{"compound": "purple plague (Al2Au)", "space_group": "No. 225", "method": "DFT-r2SCAN", "lattice constant a [Å]": 6.012, "experiment": "a = 6.01 Å (fluorite type)"}
{"compound": "amorphous In-Ga-Zn oxide (In:Ga:Zn = 4:1:1)", "system": "metal with a share of the trapped electrons at interstitial H (charge -1; with two electrons trapped on metals)", "method": "LAK ΔSCF on r2SCAN geometries", "remark": "not checked against measurements; a learned potential made the glass; without the cell's charged background, about 0.2 eV higher per unit of positive charge; some sites may ionize in a larger cell; some sites aren't minima in HSE06; most sites include a lasting rearrangement of the glass; most sites are probably less stable than at charge +1", "core-level In 3d binding-energy shift (relative to its element's mean in the defect-free film, mean over 23 sites where that is In) [eV]": -0.36, "core-level In 3d binding-energy shift (relative to its element's mean in the defect-free film, lowest of 23 sites where that is In) [eV]": -0.77, "core-level In 3d binding-energy shift (relative to its element's mean in the defect-free film, highest of 23 sites where that is In) [eV]": 0.18, "core-level In 3d binding-energy shift (relative to its element's mean in the defect-free film, mean over the 4 sites where it's bonded to 3 O) [eV]": -0.18, "core-level In 3d binding-energy shift (relative to its element's mean in the defect-free film, mean over the 15 sites where it's bonded to 4 O) [eV]": -0.40, "core-level In 3d binding-energy shift (relative to its element's mean in the defect-free film, mean over the 4 sites where it's bonded to 5 O) [eV]": -0.38}
{"compound": "a-SiO2 (4.1 OH/nm²)", "system": "band of the C-H stretch of CH2 bonded to C and N (the higher in wavenumber of 2 such; one mode per cell) at the reacting site after the step O-H* + O-Hf(NEtMe)3* → (O)2Hf(NEtMe)2* + HNEtMe (earlier: Hf(NEtMe)4 binds at O-H and loses NEtMe as HNEtMe), 1.5 nm² per periodic cell", "method": "DFT-PBEsol", "remark": "one small patch, and a learned potential made the glass; the product may have lower forms", "mean length of the stretching bonds [Å]": 1.105}
{"compound": "surface step Al(CH3)3F* + IrF5* → Al(CH3)2F* + Ir(CH3)F5* on the Al/Ir-terminated (110) face of IrAl", "method": "rev-vdW-DF2", "remark": "this method puts whole depositions too far uphill", "reaction energy (each species adsorbed separately) [eV]": 0.76}